With r2SCAN on HSE06 geometries, we obtain for calcium on the gallium site in hexagonal GaN (charge 0, spin 1/2, about Cs symmetry, nucleus: Ga with 4 N at 1.94 to 1.96 Å, 3.4 Å from the atom with the most spin, mean of 2 alike) (remark: the isotropic part lacks core polarization; in a test radical the isotropic part was over 25% off the all-electron value) an isotropic hf interaction constant a of ⁶⁹Ga of -8.97 MHz and an anisotropic part (A∥ − a_iso)/2 of the ⁶⁹Ga hyperfine interaction of 0.40 MHz.